{"compound": "ScCuO3", "space_group": "Pbcm", "method": "r2SCAN", "remark": "doubtful", "conduction-band effective mass [mₑ]": 3.41}
{"compound": "Ta4Os2NiPdSn4", "space_group": "I-4", "system": "+3% biaxial strain in the (001) plane", "method": "r2SCAN", "remark": "doubtful", "harmonic average of the effective mass of holes over crystal directions [mₑ]": 0.457}